According to G0W0 from r2SCAN (with r2SCAN's spin-orbit coupling added), Zn$_{2}$GeSe$_{4}$ (space group I$\bar{4}$2m) has a theoretical minimum direct band gap (G0W0+SOC) of 2.78 eV and a theoretical energy difference between the lowest direct and fundamental quasiparticle gaps (G₀W₀ including spin–orbit coupling) of 0.00 eV.
At the G0W0 from r2SCAN (with r2SCAN's spin-orbit coupling added) level, LuAP perovskite shows a theoretical minimum direct band gap (G0W0+SOC) of 8.66 eV and a theoretical energy difference between the lowest direct and fundamental quasiparticle gaps (G₀W₀ including spin–orbit coupling) of 0.00 eV.
At the G0W0 from r2SCAN (with r2SCAN's spin-orbit coupling added) level, Bi2O2(SO4) (space group P21/c) shows a theoretical minimum direct band gap (G0W0+SOC) of 5.15 eV and a theoretical energy difference between the lowest direct and fundamental quasiparticle gaps (G₀W₀ including spin–orbit coupling) of 0.17 eV.
At the G0W0 from r2SCAN (with r2SCAN's spin-orbit coupling added) level, zinc-blende gallium phosphide (space group F$\bar{4}$3m) shows a theoretical minimum direct band gap (G0W0+SOC) of 2.87 eV and a theoretical energy difference between the lowest direct and fundamental quasiparticle gaps (G₀W₀ including spin–orbit coupling) of 0.48 eV.
At the G0W0 from r2SCAN (with r2SCAN's spin-orbit coupling added) level, Tl$_{3}$VSe$_{2}$S$_{2}$ (space group Fmm2) shows a theoretical minimum direct band gap (G0W0+SOC) of 2.25 eV and a theoretical energy difference between the lowest direct and fundamental quasiparticle gaps (G₀W₀ including spin–orbit coupling) of 0.00 eV.
At the G0W0 from r2SCAN (with r2SCAN's spin-orbit coupling added) level, SrAuO$_{2}$ (space group C2/m) shows a theoretical minimum direct band gap (G0W0+SOC) of 3.33 eV and a theoretical energy difference between the lowest direct and fundamental quasiparticle gaps (G₀W₀ including spin–orbit coupling) of 0.20 eV.
At the G0W0 from r2SCAN (with r2SCAN's spin-orbit coupling added) level, MgZnSi2P4 (space group I-4) shows a theoretical minimum direct band gap (G0W0+SOC) of 2.22 eV and a theoretical energy difference between the lowest direct and fundamental quasiparticle gaps (G₀W₀ including spin–orbit coupling) of 0.00 eV.
According to G0W0 from r2SCAN (with r2SCAN's spin-orbit coupling added), SrCaAl$_{4}$O$_{8}$ (space group Imm2) has a theoretical minimum direct band gap (G0W0+SOC) of 7.69 eV and a theoretical energy difference between the lowest direct and fundamental quasiparticle gaps (G₀W₀ including spin–orbit coupling) of 0.29 eV.